Within r²SCAN+rVV10, an O atom (in C2H7HfO3; bonded to H and Hf) of the adsorbed product of the step O-Hf(OMe)3* + H2O → O-Hf(OH)(OMe)2* + MeOH (earlier: Hf(OMe)4 monomer binds at O-H and loses OMe as MeOH) on HfO2(-111) (monoclinic, hydroxylated, 2.3 terminal OH nm⁻² + 2.3 bridging OH nm⁻²) (coverage 0.76 per nm²) (remark: the product may have lower forms) is found to have a length of the O–H bond of 0.95 angstrom, a length of the O–Hf bond of 1.94 angstrom and a height along the surface normal, measured from the adsorbate-free slab's topmost heavy atom of 2.7 angstrom.